Calculated properties

OH-terminated m-HfO2(-111) (terminal OH: 2.3 nm⁻², bridging OH: 2.3 nm⁻²), surface Hf atom (bonded to 6 O, and to Ru of the adsorbate; 1.9 Å below the adsorbate-free surface's top heavy atom) beside the adsorbed product of the step O-H* + RuCp2 → O-Ru(C5H5)* + CpH, coverage 0.76 × 10¹⁴ cm⁻² by r2SCAN+rVV10 (remark: the product may have lower forms) -> minimum bond distance r_min(Hf–O) 2.00 Å, longest Hf-O bond distance 2.21 Å, length of the Hf-Ru bond to the adsorbed species 2.83 Å